Al1 Rh7 (Fm3̄m) by LAK -> density of states within about 0.4 eV of the Fermi level 0.923 states/eV per atom
C2 Mn2 Sc1 (Fddd) by r2SCAN -> lattice constant a 6.212 Å, lattice constant b 7.979 Å, lattice constant c 8.526 Å, density 5.622 g/cm³, mean distance to the nearest neighbour 1.969 Å, mean distance from Sc to its 10 nearest neighbours 2.626 Å